formula, symmetry, case, functional, remark, result
tetragonal Cu3SbTe4, No. 121, "Cu-site Zn (ZnCu) (site 2 of 2), 1-in-12 replacement", PBEsol, -, density of electronic states g(E) within roughly 0.4 eV on either side of the Fermi level 0.391 states/eV per atom
orthorhombic CoNiSi4, No. 59, -, PBEsol, -, density of electronic states g(E) within roughly 0.4 eV on either side of the Fermi level 0.200 states/eV per atom
cubic Cu4LaPt, No. 216, "neutral Cu vacancy (VCu), periodic cell with 24 atoms", PBEsol, -, density of electronic states g(E) within roughly 0.4 eV on either side of the Fermi level 0.444 states/eV per atom
Ti4ZnGeC2, P-6m2, "B substituting for C, 1 in 8", PBEsol, -, density of electronic states g(E) within roughly 0.4 eV on either side of the Fermi level 0.540 states/eV per atom
cubic Br6K2V, No. 225, "neutral K vacancy (Vac_{K}), periodic cell with 36 atoms", PBEsol, -, density of electronic states g(E) within roughly 0.4 eV on either side of the Fermi level 0.456 states/eV per atom; spin polarisation in the vicinity of the Fermi level 88.94 %; total spin moment per cell 3 Bohr magnetons; largest atomic spin magnetic moment 0.853 Bohr magnetons
Ta2Nb3Ru5, P2/m, -, r2SCAN+SOC, -, density of electronic states g(E) within roughly 0.4 eV on either side of the Fermi level 0.558 states/eV per atom
monoclinic ordered Ba0.5Sr1.5CuO3, No. 5, -, LDA, -, density of electronic states g(E) within roughly 0.4 eV on either side of the Fermi level 0.138 states/eV per atom
AlC3Ta4 MAX phase, -, "Ta-site Pd (PdTa) (6-fold site), doped with 12.5% palladium", AM05, -, density of electronic states g(E) within roughly 0.4 eV on either side of the Fermi level 0.279 states/eV per atom
monoclinic C5Zr6, No. 12, "C-site Ge (GeC) (site 1 of 3), 1-in-15 replacement", optB88-vdW, -, density of electronic states g(E) within roughly 0.4 eV on either side of the Fermi level 0.309 states/eV per atom
cubic BIr6Ti2, No. 225, -, r2SCAN, -, density of electronic states g(E) within roughly 0.4 eV on either side of the Fermi level 0.366 states/eV per atom
tetragonal Al4GaRhSc, No. 123, "neutral Rh vacancy (VRh), periodic cell with 28 atoms", HSE06, -, density of electronic states g(E) within roughly 0.4 eV on either side of the Fermi level 0.273 states/eV per atom
trigonal GaMgSc, No. 157, -, r2SCAN, -, density of electronic states g(E) within roughly 0.4 eV on either side of the Fermi level 0.364 states/eV per atom
tetragonal AgCu3, No. 123, -, OFR2, -, density of electronic states g(E) within roughly 0.4 eV on either side of the Fermi level 0.296 states/eV per atom
tetragonal IrRh6Zn, No. 123, -, OFR2, -, density of electronic states g(E) within roughly 0.4 eV on either side of the Fermi level 1.065 states/eV per atom
tetragonal FeGe2, No. 140, "Ge-site Li (LiGe), 1-in-16 replacement", r2SCAN+rVV10, -, density of electronic states g(E) within roughly 0.4 eV on either side of the Fermi level 0.406 states/eV per atom; spin polarisation in the vicinity of the Fermi level -12.54 %; total spin moment per cell 14.03 Bohr magnetons; largest atomic spin magnetic moment 2.160 Bohr magnetons
rhombohedral Au2In2Ni3, No. 166, "In-site Ga (GaIn), doped with 12.5% gallium", PBEsol, -, density of electronic states g(E) within roughly 0.4 eV on either side of the Fermi level 0.590 states/eV per atom
cubic ordered Ba0.875Ca0.125, No. 225, -, r2SCAN, -, density of electronic states g(E) within roughly 0.4 eV on either side of the Fermi level 1.692 states/eV per atom
tetragonal RuSn2, No. 140, -, LDA, -, density of electronic states g(E) within roughly 0.4 eV on either side of the Fermi level 0.663 states/eV per atom
tetragonal Au3CuLi16, No. 87, -, r2SCAN+SOC, -, density of electronic states g(E) within roughly 0.4 eV on either side of the Fermi level 0.327 states/eV per atom; AuLi4–CuLi4 mixing energy (I4/m endmembers as reference) 0.285 meV per atom
monoclinic ordered Ta0.25Nb0.75Al3, No. 10, "Al-site Ge (GeAl) (site 1 of 6), 1-in-24 replacement", r2SCAN, -, density of electronic states g(E) within roughly 0.4 eV on either side of the Fermi level 0.188 states/eV per atom
ordered GeS1.5Te0.5, -, two-dimensional (2D) nanosheet, r2SCAN, -, density of electronic states g(E) within roughly 0.4 eV on either side of the Fermi level 0.200 states/eV per atom
TiZn6, R-3m, "neutral Zn vacancy (next to 1 Ti and 10 Zn), 28-atom cell", r2SCAN, -, density of electronic states g(E) within roughly 0.4 eV on either side of the Fermi level 0.406 states/eV per atom
MgCu3Zn9, P-1, -, r2SCAN+D3(BJ), -, density of electronic states g(E) within roughly 0.4 eV on either side of the Fermi level 0.267 states/eV per atom
UVC2, Pnma, -, r2SCAN, "doubtful: the average over energy may be far from the value at the Fermi level itself, and can even change the other way", density of electronic states g(E) within roughly 0.4 eV on either side of the Fermi level 0.939 states/eV per atom